Calculated properties

* wurtzite AlN (P63mc), Hf on Al's site next to a vacancy of N, net spin 1 μB at charge +1 and 2 μB at charge 0: HSE06 (remark: such values missed their lab check) ΔE_rel at q = +1, initial geometry q = 0 0.73 eV, S (q = +1, from the q = 0 geometry) 14, effective vibrational quantum ħΩ at charge +1 along the generalized coordinate Q between charge states +1 and 0 45 meV, ΔE_rel at q = 0, initial geometry q = +1 0.73 eV, S (q = 0, from the q = +1 geometry) 13, effective vibrational quantum ħΩ at charge 0 along the generalized coordinate Q between charge states +1 and 0 45 meV
* ZB GaAs, pair made of an As vacancy and a Ga-on-As antisite defect (V_As–Ga_As), N↑ − N↓ equivalent to 1 μB at q = -2 and 0 μB at q = -3, higher-lying local minimum at q = -2: HSE06 (remark: one charge is never the lowest (negative U); the same atoms are lower as another defect; such values missed their lab check) ΔE_rel at q = -2, initial geometry q = -3 0.17 eV, S (q = -2, from the q = -3 geometry) 12, effective vibrational quantum ħΩ at charge -2 along the generalized coordinate Q between charge states -2 and -3 13 meV, ΔE_rel at q = -3, initial geometry q = -2 0.21 eV, S (q = -3, from the q = -2 geometry) 14, effective vibrational quantum ħΩ at charge -3 along the generalized coordinate Q between charge states -2 and -3 14 meV
* alpha-Al₂O₃ (R3̄c), Hg atom occupying an Al lattice site (Hg_Al), overall spin moment 2 μB when the defect charge is +1, 1 μB when it is 0: HISS (remark: such values missed their lab check) ΔE_rel at q = +1, initial geometry q = 0 1.07 eV, S (q = +1, from the q = 0 geometry) 22, effective vibrational quantum ħΩ at charge +1 along the generalized coordinate Q between charge states +1 and 0 38 meV, ΔE_rel at q = 0, initial geometry q = +1 1.17 eV, S (q = 0, from the q = +1 geometry) 24, effective vibrational quantum ħΩ at charge 0 along the generalized coordinate Q between charge states +1 and 0 38 meV
* anatase TiO₂ (I4₁/amd), N atom occupying an O lattice site (N_O), overall spin moment 0 μB when the defect charge is +5, 1 μB when it is +4: HSE06 (remark: it has rearranged away from the named sites; one charge is never the lowest (negative U); from an extrapolated curve; such values missed their lab check) ΔE_rel at q = +4, initial geometry q = +5 1.52 eV, S (q = +4, from the q = +5 geometry) 34
* monoclinic HfO₂, pair made of a H interstitial and a Mg atom occupying a Hf lattice site (Hᵢ–Mg_Hf), N↑ − N↓ equivalent to 1 μB at q = -2 and 0 μB at q = -3, higher-lying local minimum at q = -2: HISS (remark: one charge is never the lowest (negative U); the pair isn't bound at some charges; such values missed their lab check) ΔE_rel at q = -2, initial geometry q = -3 2.08 eV, ΔE_rel at q = -3, initial geometry q = -2 3.42 eV
* alpha-quartz SiO₂ (P3₂21), pair made of an O vacancy and a Ge atom occupying a Si lattice site (V_O–Ge_Si), overall spin moment 0 μB when the defect charge is +2, 1 μB when it is +1: DD-r²SCAN (remark: one charge is never the lowest (negative U); an unsure charge correction; such values missed their lab check) ΔE_rel at q = +2, initial geometry q = +1 2.33 eV, ΔE_rel at q = +1, initial geometry q = +2 3.37 eV
* zinc-blende GaP (F-43m), As on Ga's site, net spin 0 μB at charge 0 and 1 μB at charge -1: HISS (remark: from an extrapolated curve; such values missed their lab check) ΔE_rel at q = -1, initial geometry q = 0 0.47 eV, S (q = -1, from the q = 0 geometry) 40
* Te1 Zn1 (F4̄3m), Cu atom occupying a Zn lattice site (Cu_Zn), overall spin moment 1 μB when the defect charge is 0, 0 μB when it is -1: HSE06 (remark: from an extrapolated curve; such values missed their lab check) ΔE_rel at q = 0, initial geometry q = -1 0.08 eV, S (q = 0, from the q = -1 geometry) 5.6
* diamond cubic Si (Fd3̄m), pair made of a S substitutional and a Ge substitutional (S_Si–Ge_Si), overall spin moment 0 μB when the defect charge is +2, 1 μB when it is +1: HISS (remark: such values missed their lab check) ΔE_rel at q = +2, initial geometry q = +1 0.24 eV, S (q = +2, from the q = +1 geometry) 11, effective vibrational quantum ħΩ at charge +2 along the generalized coordinate Q between charge states +2 and +1 22 meV, ΔE_rel at q = +1, initial geometry q = +2 0.17 eV, S (q = +1, from the q = +2 geometry) 8.4, effective vibrational quantum ħΩ at charge +1 along the generalized coordinate Q between charge states +2 and +1 20 meV
* hexagonal GaN, pair made of a Li atom occupying a Ga lattice site and a Ge atom occupying a Ga lattice site (Li_Ga–Ge_Ga), overall spin moment 1 μB when the defect charge is 0, 0 μB when it is -1: HSE06 (remark: such values missed their lab check) ΔE_rel at q = 0, initial geometry q = -1 0.58 eV, S (q = 0, from the q = -1 geometry) 14, effective vibrational quantum ħΩ at charge 0 along the generalized coordinate Q between charge states 0 and -1 36 meV, ΔE_rel at q = -1, initial geometry q = 0 0.81 eV, S (q = -1, from the q = 0 geometry) 17, effective vibrational quantum ħΩ at charge -1 along the generalized coordinate Q between charge states 0 and -1 44 meV
* InGaZnO4 (P2/m), Sn on Ga's site next to Zn on Ga's site, with its cations ordered, net spin 1 μB at charge +1 and 0 μB at charge 0: r²SCAN (remark: one charge would lose its carrier to a band; depends on the cell's size; from an extrapolated curve; such values missed their lab check) ΔE_rel at q = +1, initial geometry q = 0 0.30 eV, S (q = +1, from the q = 0 geometry) 5.3
* ordered Hf₀.₅Zr₀.₅O₂ (Pc), Ti atom occupying a Hf lattice site (Ti_Hf), overall spin moment 0 μB when the defect charge is 0, 1 μB when it is -1: HISS (remark: such values missed their lab check) ΔE_rel at q = 0, initial geometry q = -1 1.19 eV, S (q = 0, from the q = -1 geometry) 23, effective vibrational quantum ħΩ at charge 0 along the generalized coordinate Q between charge states 0 and -1 47 meV, ΔE_rel at q = -1, initial geometry q = 0 1.26 eV, S (q = -1, from the q = 0 geometry) 26, effective vibrational quantum ħΩ at charge -1 along the generalized coordinate Q between charge states 0 and -1 43 meV
* 2H-WS₂ (P6₃/mmc), Ti atom occupying a W lattice site (Ti_W), overall spin moment 1 μB when the defect charge is -1, 0 μB when it is -2: r²SCAN (remark: an unsure charge correction; such values missed their lab check) ΔE_rel at q = -1, initial geometry q = -2 0.01 eV, S (q = -1, from the q = -2 geometry) 0.62, effective vibrational quantum ħΩ at charge -1 along the generalized coordinate Q between charge states -1 and -2 21 meV, ΔE_rel at q = -2, initial geometry q = -1 0.01 eV, S (q = -2, from the q = -1 geometry) 0.62, effective vibrational quantum ħΩ at charge -2 along the generalized coordinate Q between charge states -1 and -2 21 meV
* 2H-MoS₂, Cl atom occupying a S lattice site (Cl_S), overall spin moment 0 μB when the defect charge is +1, 1 μB when it is 0: DD-r²SCAN (remark: such values missed their lab check) ΔE_rel at q = +1, initial geometry q = 0 0.27 eV, S (q = +1, from the q = 0 geometry) 8.6, effective vibrational quantum ħΩ at charge +1 along the generalized coordinate Q between charge states +1 and 0 32 meV, ΔE_rel at q = 0, initial geometry q = +1 0.13 eV, S (q = 0, from the q = +1 geometry) 6.9, effective vibrational quantum ħΩ at charge 0 along the generalized coordinate Q between charge states +1 and 0 19 meV
* Ge-I, Ta interstitial (Taᵢ): DD-RSH-CAM (remark: an unsure finite-size correction; a lower state may be missing; unreliable, as a larger cell changes the relaxation energy greatly; this method missed its lab check on levels) dFC (hole capture, initial charge state 0) 0.21 eV
* 4H-SiC (P6₃mc), Al atom occupying a C lattice site (Al_C), at the k site of C, total magnetic moment 2 μ_B for q = +3 and 1 μ_B for q = +2: HISS (remark: the spin is unsure; the same atoms are lower as another defect; such values missed their lab check) ΔE_rel at q = +3, initial geometry q = +2 0.49 eV, S (q = +3, from the q = +2 geometry) 9.3, effective vibrational quantum ħΩ at charge +3 along the generalized coordinate Q between charge states +3 and +2 47 meV, ΔE_rel at q = +2, initial geometry q = +3 0.53 eV, S (q = +2, from the q = +3 geometry) 9.5, effective vibrational quantum ħΩ at charge +2 along the generalized coordinate Q between charge states +3 and +2 50 meV
* Hf1 O4 Si1 (I4₁/amd), Ti atom occupying a Hf lattice site (Ti_Hf), overall spin moment 1 μB when the defect charge is -1, 2 μB when it is -2: HSE06 (remark: such values missed their lab check) ΔE_rel at q = -1, initial geometry q = -2 1.16 eV, S (q = -1, from the q = -2 geometry) 24, effective vibrational quantum ħΩ at charge -1 along the generalized coordinate Q between charge states -1 and -2 42 meV, ΔE_rel at q = -2, initial geometry q = -1 1.13 eV, S (q = -2, from the q = -1 geometry) 25, effective vibrational quantum ħΩ at charge -2 along the generalized coordinate Q between charge states -1 and -2 38 meV
* beta-Si₃N₄ (P6₃/m), pair made of a Ti atom occupying a Si lattice site and a Mg atom occupying a Si lattice site (Ti_Si–Mg_Si), overall spin moment 1 μB when the defect charge is -1, 0 μB when it is -2: HISS (remark: such values missed their lab check) ΔE_rel at q = -1, initial geometry q = -2 0.95 eV, S (q = -1, from the q = -2 geometry) 12, effective vibrational quantum ħΩ at charge -1 along the generalized coordinate Q between charge states -1 and -2 70 meV, ΔE_rel at q = -2, initial geometry q = -1 1.05 eV, S (q = -2, from the q = -1 geometry) 12, effective vibrational quantum ħΩ at charge -2 along the generalized coordinate Q between charge states -1 and -2 80 meV
* baddeleyite (ZrO₂), Ag atom occupying a Zr lattice site (Ag_Zr), N↑ − N↓ equivalent to 1 μB at q = +2 and 0 μB at q = +1, higher-lying local minimum at q = +1: HSE06 (remark: the same atoms are lower as another defect; from an extrapolated curve; such values missed their lab check) ΔE_rel at q = +2, initial geometry q = +1 0.99 eV, S (q = +2, from the q = +1 geometry) 24
* beta-Ga₂O₃, pair made of an O vacancy and a Ti atom occupying a Ga lattice site (V_O–Ti_Ga), Ga site with 6 O neighbours at a mean 2.00 Å and O site with 4 Ga neighbours at a mean 2.01 Å, magnetic moment 0 μ_B at q = +3 and 1 μ_B at q = +2: r²SCAN (remark: one charge is never the lowest (negative U); the pair isn't bound at some charges; from an extrapolated curve; such values missed their lab check) ΔE_rel at q = +2, initial geometry q = +3 0.77 eV, S (q = +2, from the q = +3 geometry) 15
* c-In₂O₃, As atom occupying an O lattice site (As_O), N↑ − N↓ equivalent to 0 μB at q = +3 and 1 μB at q = +2, higher-lying local minimum at q = +3: HSE06 (remark: it has rearranged away from the named sites; a lower electronic state was found; one charge is never the lowest (negative U); from an extrapolated curve; such values missed their lab check) ΔE_rel at q = +2, initial geometry q = +3 1.77 eV
* C-type Y₂O₃, Ni atom occupying an Y lattice site (Ni_Y), at the Y site with 6 O neighbors (average distance 2.28 Å), spin moment 2 μB in the -1 charge state and 1 μB in the -2 charge state, with the -1 charge state in a metastable structure: DD-r²SCAN (remark: from an extrapolated curve; such values missed their lab check) ΔE_rel at q = -2, initial geometry q = -1 1.95 eV
* Mg1 O1 (Fm3̄m), Pb atom occupying a Mg lattice site (Pb_Mg), overall spin moment 0 μB when the defect charge is +2, 1 μB when it is +1: r²SCAN (remark: such values missed their lab check) ΔE_rel at q = +2, initial geometry q = +1 1.30 eV, S (q = +2, from the q = +1 geometry) 16, effective vibrational quantum ħΩ at charge +2 along the generalized coordinate Q between charge states +2 and +1 78 meV, ΔE_rel at q = +1, initial geometry q = +2 1.41 eV, S (q = +1, from the q = +2 geometry) 17, effective vibrational quantum ħΩ at charge +1 along the generalized coordinate Q between charge states +2 and +1 79 meV
* C (Fd-3m), Co on C's site, net spin 0 μB at charge +1 and 1 μB at charge 0: r²SCAN (remark: such values missed their lab check) ΔE_rel at q = +1, initial geometry q = 0 0.25 eV, S (q = +1, from the q = 0 geometry) 5.2, effective vibrational quantum ħΩ at charge +1 along the generalized coordinate Q between charge states +1 and 0 48 meV, ΔE_rel at q = 0, initial geometry q = +1 0.23 eV, S (q = 0, from the q = +1 geometry) 4.8, effective vibrational quantum ħΩ at charge 0 along the generalized coordinate Q between charge states +1 and 0 48 meV